r2SCAN+rVV10 gives the reaction Ge-O + HF → Ge-F + H-O of one molecule with one Ge-O bond in glassy GeO2 (at the saddle point, for one site chosen for a low-lying TS (bond length 1.73 Å, attacked Ge neighbors: 4 O, leaving O neighbors: 2 Ge, Ge–O–Ge angle: 130°)) (remark: a learned potential made the glass; other bonds change too; the attacked bond doesn't fully break) a distance of the departing oxygen atom from the attacked germanium atom of 1.81 Å, a Ge(attacked)–F(molecule) distance of 2.70 Å, a distance between the F of the molecule and the transferred H of 1.28 Å and a leaving O–transferred H separation of 1.11 Å.